DFT results

Hf3N2Cl2 (R3m) was studied in r2SCAN+rVV10, where its magnetization M equals 0.00 μB per atom.
V2AuC (P6_3/mmc) was studied in r²SCAN, where its magnetization M equals 0.00 μB per atom.
Within r²SCAN, Ag3S8 (R-3) is found to have a magnetization M of 0.00 μB per atom.
AgTeS (P2_13) was studied in GGA-PBEsol, where its magnetization M equals 0.00 μB per atom.
Within optB86b-vdW, In2TiO5 (C2/m) is found to have a magnetization M of 0.00 μB per atom.
Within r²SCAN, BaCaAl2Si2 (P-6m2) is found to have a magnetization M of 0.00 μB per atom.
Li3Rh2H6 (I4/mmm) was studied in r²SCAN, where its magnetization M equals 0.00 μB per atom.
Within r2SCAN+rVV10, AlTaO4 (Pbcn) is found to have a magnetization M of 0.00 μB per atom.
NaNH2 (Fddd) was studied in r2SCAN+D3, where its magnetization M equals 0.00 μB per atom.
Yb2Sn (P6_3/mmc) was studied in r²SCAN, where its magnetization M equals 0.00 μB per atom.
RhSbSe (P2_13) was studied in r2SCAN+rVV10, where its magnetization M equals 0.00 μB per atom.
Within r²SCAN, LaLu5Os2Rh2 (P4/mmm) is found to have a magnetization M of 0.00 μB per atom.
TlCaF3 (Pm-3m) was studied in r²SCAN, where its magnetization M equals 0.00 μB per atom.
Within r2SCAN+rVV10, Mg3ONBr (R3m) is found to have a magnetization M of 0.00 μB per atom.
Within HSE06, AgScS2 (Fd-3m) is found to have a magnetization M of 0.00 μB per atom.
Within r2SCAN+U, Na2LiCoF6 (I4/m) is found to have a magnetization M of 0.00 μB per atom.